Formula & System & Functional & Remark & Intensity-weighted band center in the harmonic approximation [cm^-1] \\
\hline
alpha-cristobalite SiO2 (101) surface carrying 4.9 × 10¹⁴ single silanols/cm² & band of the antisymmetric Si-O stretch of O bonded to two Si (2 modes per cell) at the reacting site after the step O-H* + SiPh(OMe)3 → O-SiPh(OMe)2* + MeOH, in-plane cell area of 1.6 nm² & DFT (PBEsol) & such values missed their lab check in r2SCAN+rVV10; another conformer than in r2SCAN+rVV10; the product may have lower forms & 1130 \\